Computed values

At the hybrid DFT (HSE06) level, a missing oxygen atom with 2 added hydrogen atoms near the Ge(001)/Al2O3 interface (a-Al2O3, 0.4 Å from interface 1 = upper Ge(001) surface in contact with Al2O3) (remark: one site in one model; the passivant doesn't stay bonded at the defect; not checked against measurements) shows a binding energy (positive if bound) relative to 2 separate atoms of interstitial H 5.8 Å into the amorphous Al2O3 (Fermi level at mid-gap of Ge) of -0.57 eV and a binding energy (positive if bound) relative to 2 separate atoms of interstitial H 5.8 Å into the amorphous Al2O3 (Fermi level at the CBM of Ge) of 0.09 eV.